Computed values

We ran harmonic transition-state theory on rev-vdW-DF2 on the loss of one H atom from adsorbed BH3 to the Ru(10-15) surface, leaving BH2* and H*, at a boron precoverage of 11.8 atoms per nm² (A = 1.35 nm²) (remark: this method missed its lab check on clean surfaces' barriers) and found that its log10(k1/s⁻¹), forward step, T = 200 °C is 11.9, its log10(k1/s⁻¹), forward step, T = 300 °C is 12.2, its log10(k1/s⁻¹), forward step, T = 400 °C is 12.4, its lg(k_rev/s⁻¹) at 300 °C, site-normalised, unit coverages is 10.1 and its common logarithm of the reaction probability per molecule striking the surface from the gas at 300 °C is 0.0.
We ran RPBE//r²SCAN+rVV10 on the etch step (*P)2(*PF)GaF → the surface without it + GaF(g) (GaF leaving; once the site has reacted with 1 F2) on (110)-oriented GaP with a clean surface (cell area 1.25 nm²) (remark: not checked against measurements; it's only for a move to another site) and found that its E_rxn to the adsorbed product state is 1.39 eV.